First-principles data

| Formula | Space group | System | Method | Remark | Result |
|---|---|---|---|---|---|
| Sc$_4$CSe$_3$ | Cmmm | - | SG4 | - | E$_f$ -1.45 eV/atom |
| LiNbO$_2$ (lithium niobite) | R3m | (11$\bar{2}$0)-oriented surface, 7.2 Å thick | MACE-MPA-0 (machine-learned potential) | - | E$_{surf}$ 1.50 J/m² |
| Al$_5$InGa$_2$Te$_4$Se$_4$ | Pm | - | HSE06+D3 | - | average distance d$_{avg}$ from In to the 4 nearest atoms 2.747 Å; average distance d$_{avg}$ from Al to the 4 nearest atoms 2.569 Å |
| La$_4$Ag$_3$Zn | P4/mmm | - | mBEEF | - | DOS within ~0.4 eV of E$_F$ 0.887 states/eV per atom |
| HfTa$_2$TiSi$_2$ | Pmc2$_1$ | - | hybrid DFT (HSE06) | - | DOS within ~0.4 eV of E$_F$ 0.430 states/eV per atom; Voigt–Reuss–Hill shear modulus 136.4 GPa; aggregate Young's modulus Y (VRH) 329.5 GPa; highest Γ-point phonon frequency of the simulation cell 422.5 cm-1; Poisson's ratio ν$_H$ in the Hill approximation 0.208; longitudinal sound speed in the polycrystalline material 5.832 km s⁻¹ |
| FeGa2Al6 | P-62m | (10-10) surface, 12.1 Å film | DFT (LDA) | - | vacuum work function 4.21 eV |
| Ti$_5$Se$_4$ | I4/m | point defect Ce$_{Ti}$ (12-fold site), sublattice concentration 1/15 | optB88-vdW | - | DOS within ~0.4 eV of E$_F$ 0.745 states/eV per atom |
| La$_3$Zn$_2$ | I4/mmm | - | PET-MAD-S 1.6 (machine-learned potential) | - | average volume per atom 28.6 A^3/atom |
| Zr$_3$Ti$_3$V$_4$Si$_6$ | Amm2 | point defect Vac$_{Si}^{0}$ (next to 2 Si, 2 Ti, 4 V and 3 Zr), 32-atom simulation cell, with respect to the elemental phases | DFT (LDA) | doubtful: it includes the strain energy of another functional's geometry | formation energy 4.15 eV |
| Mg$_7$Pt$_2$Au$_2$ | Imm2 | - | optB88-vdW | - | DOS within ~0.4 eV of E$_F$ 0.316 states/eV per atom |
| In$_2$Al$_3$GaSe$_6$ | Cm | - | r²SCAN+D3(BJ) | - | hole effective mass (harmonic mean over directions) 0.956 mₑ; InGa$_2$Se$_3$–InAl$_2$Se$_3$ mixing energy (C2/m endmembers as reference) -10.16 meV per atom |
| KNa2SbCl6 | R3 | neutral Cl interstitial, 30-atom cell | DFT (r2SCAN) | doubtful: the moment doesn't fit the electron count, so bands are partly filled on this k-mesh | total magnetic moment per cell 0.501 μ_B; max. atomic spin moment m$_s$ 0.102 μ_B |
| Sc$_3$Zr | - | (0001) surface slab, slab thickness of about 8 Å | MGGAC | - | DOS within ~0.2 eV of E$_F$ 1.508 states/eV per atom |
| Ti$_3$GaO | Cmcm | (110)-oriented surface, 11.8 Å thick | DFT (LDA) | doubtful: it includes the strain energy of another functional's geometry | E$_{surf}$ 2.41 J/m² |
| Bi4Ta2O11 | P-1 | Si substituting for Bi (site 3 of 4), 1 in 8 | DFT (PBEsol) | doubtful: the result may have an error that comes from the set-up or the analysis | mean distance between the dopant and its 7 nearest neighbours 2.270 Å |
| La$_3$Pt$_8$Zn | Cm | - | DFT (PBEsol) | - | DOS within ~0.4 eV of E$_F$ 0.469 states/eV per atom |
| Ti$_2$Ru$_3$Ga | P$\bar{3}$m1 | point defect Ti$_{Ga}^{0}$, 36-atom simulation cell, with respect to the elemental phases | r²SCAN+SOC | doubtful: it includes the strain energy of another functional's geometry | formation energy -0.64 eV |
| TiCu$_9$In$_2$ | C2/m | point defect Ti$_{In}^{0}$, 36-atom simulation cell, with respect to the elemental phases | DFT (r2SCAN) | - | formation energy -0.40 eV |
| ZrTa$_2$AlC$_2$ | P6$_3$/mmc | point defect O$_{i}^{0}$, 48-atom simulation cell, with respect to the elemental phases | DFT (r2SCAN) | - | formation energy -3.83 eV |
| Pb$_3$CdSSe$_3$ | Imm2 | 2D form, 2 ML | hybrid DFT (HSE06) | - | CBM effective mass 0.24 mₑ |
| Rb$_2$Cd$_2$SSe$_2$ | C2/m | (110)-oriented surface, 8.1 Å thick | DFT (r2SCAN) | - | calculated energy band gap 2.30 eV |
| SbS$_2$ | C2/m | - | PET-OMat-S+D3(BJ) (machine-learned potential) | - | E$_f$ -0.34 eV/atom |
| ordered Co$_2$Si$_{0.75}$Ge$_{0.25}$ | Pm | - | DFT (PBEsol) | - | net magnetization 0.16 μ_B/atom |
| hexagonal tungsten monocarbide | - | point defect Fe$_{W}$, sublattice concentration 1/18 | DFT (PBEsol) | - | substitutional energy 1.90 eV |